DFT results

[r²SCAN+rVV10] CuSeO3 (space group C2/m): formation energy per atom = -0.8 eV/atom [expt.: CuSeO3 (orthorhombic, Pbca): formation enthalpy -431.5 kJ/mol (298 K)]
[r²SCAN with HSE06 band edges] Al7ScN8 (space group Cm, #8), Al(Sc) defect, optimal growth conditions for forming the defect (remark: further charges may be stable; Its formation energy is below zero at every Fermi level, so either the crystal takes up this defect in bulk, or a competing phase that would limit it isn't listed): defect formation energy E^f for a mid-gap Fermi level = -1.50 eV
[HSE06] InNdBaO4(100) slab (space group P2_1/c, #14), O termination above Ba, from the bulk band edges (remark: 4f levels left out): ionisation energy = 6.8 eV
[HSE06] Pb2NbO2(SeO3)2Cl (space group P21), O vacancy, site 2a at 0.33 0.51 0.76 (remark: further charges may be stable): charge-state transition level (2+/0) referenced to the VBM = 2.22 eV, charge-state transition level (2+/0) under the CBM = 1.37 eV
[r²SCAN] Sn3Rh4YSr2(001) slab (space group P-4m2, #115), half a plane of Sr termination above Sn: work function φ = 2.5 eV
[DD-RSH-CAM] IrRhTi2As2 (space group Pm, #6), V(As) defect, 1b site (0.12, 0.5, 0.88) (remark: further charges may be stable): charge-state transition level (2-/3-) referenced to the VBM = 1.28 eV, charge-state transition level (2-/3-) under the CBM = 0.29 eV
[r²SCAN] Ag3Cu3P2S8 (space group P1), (01-1) surface, ending in AgS over AgS and Cu, from the bulk band edges: ionisation energy = 5.1 eV
[r²SCAN+rVV10 with HSE06 band edges] ZnMg4Se5 (space group R3m, #160), substitutional vanadium on the magnesium site, 3a (0, 0, 0.4): charge-state transition level (2+/1+) referenced to the VBM = 0.04 eV, charge-state transition level (2+/1+) under the CBM = 3.01 eV, charge-state transition level (1+/0) referenced to the VBM = 1.82 eV, charge-state transition level (1+/0) under the CBM = 1.23 eV
[r²SCAN] PrSc3(BO3)4 (praseodymium scandium borate) (space group C2/c, #15), (10-2) facet, half a plane of B4O12 termination above PrSc3, from the bulk band edges (remark: 4f levels left out): ionisation energy = 7.7 eV
[r²SCAN with HSE06 band edges] Hg2AgBS4 (space group Pmn2_1, #31), V(Ag) defect (remark: further charges may be stable): charge-state transition level (3+/1+) referenced to the VBM = 0.25 eV, charge-state transition level (3+/1+) under the CBM = 1.39 eV, charge-state transition level (1+/1-) referenced to the VBM = 0.36 eV, charge-state transition level (1+/1-) under the CBM = 1.28 eV
[r²SCAN] Mo15Se19 (space group R-3c, #167), V(Mo)^0 defect, 36f site at (0.01, 0.16, 0.71), Mo-rich conditions: formation energy = 2.0 eV
[HSE06] delafossite AgAlO2 (space group R-3m), (11-20) surface, ending in AgAlO2 over AgAlO2, from the bulk band edges: ionisation energy = 5.8 eV
[r²SCAN with HSE06 band edges] Na3AsS3 (sodium thioarsenite) (space group P2_13, #198), V(Na) defect, 4a (0.08, 0.08, 0.08) (remark: further charges may be stable): charge-state transition level (0/1-) referenced to the VBM = 1.05 eV, charge-state transition level (0/1-) under the CBM = 2.38 eV
[r²SCAN] WTa(001) slab (space group C2/m, #12), half a plane of Ta termination above Ta and W: Ta surface-atom displacement along the outward normal, referenced to the slab center = -0.24 angstrom
[r²SCAN] Ag2Zr(101) slab (space group I4/mmm, #139), Ag termination above Ag: work function φ = 4.0 eV
[r²SCAN] IrCaSr3O6 (space group R-3c, #167), paired Ca-on-Sr and Sr-on-Ca antisites, charge: 0: antisite pair formation energy (nearby sites) = 0.97 eV